| Compound | Symmetry | Theory | Remark | Energy of mixing from GeS2 and SiS2 in the P42/nmc structure [meV/atom] |
|---|---|---|---|---|
| SiGeS4 | I41/a, no. 88 | HSE06+D3(BJ) | doubtful: it includes the strain energy of another functional's geometry | -4.217 |